Computed values

With RPBE, we obtain for a Ge dangling bond backed by two Si and one Ge near the interface of SiO2 on relaxed Si0.75Ge0.25(001) (0.9 Å into the Si0.75Ge0.25 from interface 1, total charge 0, reaction: Ge• + HCl → Ge-Cl + H) (remark: one path at one site in one model; the released atom ends up bonded, not free; an end point may not be fully relaxed; the path dips below its start; not checked against measurements) a relative energy of the initial state (zero: separated neutral dangling bond and HCl gas molecule) of 1.56 eV.